Compound, Theory, Remark, Ideal work of separation (W_sep) [J m⁻²]
cubic TaC(100) on top of tetragonal RbAlF₄(001), r2SCAN+rVV10, this method failed a lab check: work of separation, 0.192